Simulation summary

Al$_8$P$_6$AsSb in #38, H$_\text{i}$[0] center, supercell of 32 atoms
functional: LDA
theoretical widest gap near the Fermi level: 0.928 eV
theoretical gap between filled and empty levels: 0.000 eV